| compound | symmetry | functional | average volume per atom [Å³ per atom] |
|---|---|---|---|
| HfGeSi2O8 | Immm | PBEsol | 9.4 |
| MgHf2Ir | Fm-3m | PBEsol | 18.2 |
| Mg4Hg2Te5S | P1 | r2SCAN | 32.4 |
| Pt4Pd4ZnAg | C2/m | GAM | 16.0 |
| K2PdO2 | Immm | PBEsol | 15.8 |
| ScVO3 | R3c | r²SCAN+D3(BJ)-ATM | 10.7 |
| LaPbSbO6 | P312 | vdW-DF-cx | 15.3 |
| NaCP | Cc | r2SCAN | 22.8 |